Q: What does transition-state theory on rev-vdW-DF2//r²SCAN+rVV10 give for the reaction Hf(NMe2)4 → HfC8H24N4(H)* (in which the surface's O-H bond parts, with what it took from the surface in brackets; Hf(NMe2)4 = tetrakis(dimethylamido)hafnium) at a full inhibitor layer of butanoic acid (bound by nPrCOOH + OH* → C4H7O2* + H2O; 5.0 per nm²), less one molecule per cell, on amorphous HfO2 surface with an OH density of 6.7 nm⁻² (1.19 nm² supercell, gas pressure 10 Pa) (remark: not checked against measurements; one patch of a glass that a learned potential made; with estimated vibrations)?
A: The log10 of the first-order rate constant for reaction of the adsorbed species, in s⁻¹, at 250 °C is -0.8.